Formula	Symmetry	Method	Remark	Result
Be8CoAl8Si7N24	P1, #1	PBE0	the magnetic order is undecided	magnetic moment 0.10 μB per atom
Lu2Ir3B6	Cmmm, #65	DFT-r2SCAN	-	shear modulus 141 GPa; Young's modulus 355 GPa